HfNbAg₂Ge₄ (Imma) / r2SCAN+D3(BJ)-ATM (remark: doubtful: it includes the strain energy of another functional's geometry) / mixing energy relative to HfAgGe₂ and NbAgGe₂ in the P4/nmm structure -6.064 meV per atom